Calculated properties

AlCu2Rh [Pmm2, No. 25], -3% equibiaxial strain in (001)
functional: HSE06 hybrid DFT
calculated band gap: 0.00 eV

FeV6W [Amm2, No. 38], +0.5% equibiaxial strain in (001)
functional: SevenNet-l3i5 (machine-learned potential)
volume: 13.4 Å³ per atom

CrPRu [Pnma, No. 62], +0.8% equibiaxial strain in (001)
functional: r2SCAN meta-GGA
remark: doubtful: the gap is so narrow that the bands may be crossed or inverted
calculated band gap: 0.09 eV

In2Li3 [R-3m, No. 166], -0.5% equibiaxial strain in (0001)
functional: LAK
density of states within about 0.2 eV of the Fermi level: 0.189 states/eV per atom

MgPt4PdSb [P4/mmm]
functional: MACE-MPA-0 (machine-learned potential)
lowest optical phonon at the zone centre (negative if imaginary): 65.98 cm⁻¹

Na4Li4HfTiO8 [P-1]
functional: r2SCAN meta-GGA
density: 3.857 g/cm³
mean distance to the nearest neighbour: 2.014 Å
lattice constant a: 5.638 Å
lattice constant b: 6.256 Å
lattice constant c: 6.260 Å
mean distance from the Ti site to its 6 nearest neighbours: 2.017 Å

CoIrNbRu [F-43m, No. 216]
functional: PET-OMat-S (machine-learned potential)
remark: without LO-TO splitting
highest zone-center phonon frequency: 135 cm⁻¹

SnGe2SiO8 [Cmmm], -1.6% uniaxial strain along [010]
functional: HSE06@PBE
calculated band gap: 3.85 eV